Computed values

With r²SCAN+rVV10 with HSE06 band edges, we obtain for I-4 ZnAl2Te4(100) on P42/mnm GeO2(110) an Ev(film) - Ev(substrate) of 2.91 eV and an Ec(film) - Ec(substrate) of 1.35 eV.

With r²SCAN+rVV10 with HSE06 band edges, we obtain for ZnO(10-10)/ScTaO4(010) an Ev(film) - Ev(substrate) of 1.15 eV and an Ec(film) - Ec(substrate) of -2.12 eV.

Calculations on Rb2S3(100)/Si(110), fit 4 with r²SCAN+rVV10 with HSE06 band edges yield an Ev(film) - Ev(substrate) of -0.151 eV and an Ec(film) - Ec(substrate) of 1.13 eV.

Calculations on AlInP2(100) [zincblende (110)]/RbTmS2(10-14) with r²SCAN+rVV10 with HSE06 band edges (remark: 4f levels left out) yield an Ev(film) - Ev(substrate) of 0.747 eV and an Ec(film) - Ec(substrate) of -0.249 eV.

With r²SCAN+rVV10 with HSE06 band edges, we obtain for SnO2(100)/LaScO3(100) an Ev(film) - Ev(substrate) of -0.620 eV and an Ec(film) - Ec(substrate) of -3.61 eV.

With r²SCAN+rVV10 with HSE06 band edges, we obtain for IrP3(110)/GaAs(110) an Ev(film) - Ev(substrate) of 0.904 eV and an Ec(film) - Ec(substrate) of 0.294 eV.

With r²SCAN+rVV10 with HSE06 band edges, we obtain for P42/nmc HfO2(100) on Pm-3m SrZrO3(110) an Ev(film) - Ev(substrate) of -0.530 eV and an Ec(film) - Ec(substrate) of 0.926 eV.

With r²SCAN+rVV10 with HSE06 band edges, we obtain for CaMg2As2(0001)/MgI2(0001) an Ev(film) - Ev(substrate) of 3.96 eV and an Ec(film) - Ec(substrate) of 1.66 eV.

Calculations on Ge(100)/Ba2CaWO6(001) with r²SCAN+rVV10 with HSE06 band edges yield an Ev(film) - Ev(substrate) of 3.49 eV and an Ec(film) - Ec(substrate) of -0.0850 eV.

With r²SCAN+rVV10 with HSE06 band edges, we obtain for P-3m1 La2O3(01-11) on I41/a CaZnF4(001) an Ev(film) - Ev(substrate) of 3.49 eV and an Ec(film) - Ec(substrate) of 0.936 eV.

With r²SCAN+rVV10 with HSE06 band edges, we obtain for MgBr2(0001)/Tb2O2Te(101) (remark: 4f levels left out) an Ev(film) - Ev(substrate) of -4.91 eV and an Ec(film) - Ec(substrate) of -1.22 eV.

With r²SCAN+rVV10 with HSE06 band edges, we obtain for RuSi(100)/Ga3PO7(11-20) an Ev(film) - Ev(substrate) of 3.18 eV and an Ec(film) - Ec(substrate) of -1.59 eV.